First-principles data

Si, niobium at a substitutional site (Nb<sub>Si</sub>), charge -1, spin 1, about Td symmetry, nucleus: Si with 4 Si at 2.34 to 2.36 Å, 3.89 Å from the atom with the most spin, mean of 12 alike by hybrid DFT (HSE06) (remark: the isotropic part lacks core polarization) => weakest principal silicon-29 hyperfine coupling -21.0 MHz, intermediate-magnitude principal value of the ²⁹Si hyperfine tensor -21.0 MHz, largest-magnitude principal value of the ²⁹Si hyperfine tensor -23.1 MHz
4H-SiC, complex of an interstitial oxygen atom and a native carbon interstitial (O<sub>i</sub>–C<sub>i</sub>), 4H polytype, charge -1, spin 1/2, about Cs symmetry, nucleus: Si with 4 C at 1.83 to 1.89 Å, 2.61 Å from the atom with the most spin, mean of 2 alike by hybrid DFT (HSE06) (remark: the isotropic part lacks core polarization) => weakest principal silicon-29 hyperfine coupling -94.7 MHz, intermediate-magnitude principal value of the ²⁹Si hyperfine tensor -95.6 MHz, largest-magnitude principal value of the ²⁹Si hyperfine tensor -118 MHz
α-quartz SiO<sub>2</sub> (P3<sub>2</sub>21, #154), complex of nitrogen at the oxygen position and carbon at the silicon position (N<sub>O</sub>–C<sub>Si</sub>), charge 0, spin 1/2, about C1 symmetry, nucleus: Si with 3 O at 1.61 to 1.62 Å and 1 N at 1.74 Å, 1.74 Å from the atom with the most spin by hybrid DFT (HSE06) (remark: the isotropic part lacks core polarization) => weakest principal silicon-29 hyperfine coupling 38.2 MHz, intermediate-magnitude principal value of the ²⁹Si hyperfine tensor 40.6 MHz, largest-magnitude principal value of the ²⁹Si hyperfine tensor 41.8 MHz
β-Si<sub>3</sub>N<sub>4</sub>, phosphorus at the nitrogen position (P<sub>N</sub>), charge -1, spin 1/2, on the N site with 3 Si at a mean 1.74 Å, about C1 symmetry, nucleus: Si with 4 N at 1.71 to 1.73 Å, 4.77 Å from the atom with the most spin by hybrid DFT (HSE06) (remark: this charge is never the stable one; the isotropic part lacks core polarization) => weakest principal silicon-29 hyperfine coupling -68.5 MHz, intermediate-magnitude principal value of the ²⁹Si hyperfine tensor -68.7 MHz, largest-magnitude principal value of the ²⁹Si hyperfine tensor -78.9 MHz